| crystal | system | theory | remark | result |
|---|---|---|---|---|
| clean Mo(100) surface after addition of 15.2 F/nm² | recoil ejection of MoF3 from the surface, kick along the outward normal to the group MoF3 as a whole with ligands that it shared with its neighbours, which has 9 Mo-Mo and 3 F-Mo bonds to the surface and whose Mo lies 1.35 Å below the highest atom, 0.79 nm² cell at 0 K | r²SCAN | this method missed its lab check on differences between elements' cohesive energies | frozen-atom removal energy (to take neutral MoF3 far away with every atom frozen) 8.50 eV |
| hydroxylated monoclinic HfO2(-111), with 2.3 terminal OH, 2.3 bridging OH and 2.3 H2O per nm² | recoil ejection of OH from the surface, OH launched as a whole along the outward normal, its O having 1 bond to surface Hf and lying 0.56 Å below the outermost atom, 1.31 nm² surface cell, T = 0 K | HSE06 on r2SCAN geometries | not checked against measurements | frozen-atom removal energy (to take neutral OH far away with every atom frozen) 5.93 eV |
| initially bare Al(110), then modified (added F: 2.2 per nm²) | recoil ejection of AlF from the surface, kick along the outward normal to the group AlF as a whole, which has 7 Al-Al bonds to the surface and whose Al lies 1.67 Å below the highest atom, 0.90 nm² cell at 0 K | r2SCAN+rVV10 on r2SCAN geometries | the same calculation in r2SCAN missed its lab check on differences between elements' cohesive energies | frozen-atom removal energy (to take neutral AlF far away with every atom frozen) 2.44 eV |
| H-terminated Si$_{0.5}$Ge$_{0.5}$(100)-(2×1) (one H per dimer atom) | recoil ejection of SiH from the surface, outward-normal kick to the whole SiH group, 2 Si-Si and 1 Si-Ge bonds to the surface, Si 1.54 Å below the highest atom, 1.22 nm² cell, 0 K | PBEsol on r2SCAN geometries | not checked against measurements | frozen-atom removal energy (to take neutral SiH far away with every atom frozen) 6.97 eV |